Crystal & Space group & Method & Hole mass (harmonic mean over directions) [m_e] & Shear modulus (Hill average) [GPa] & Young's modulus (Hill average) [GPa] & Poisson's ratio (Hill average) \\
\hline
ScOCl & Pmmn & r2SCAN+D3(BJ) & 0.921 & 27.93 & 68.31 & 0.223 \\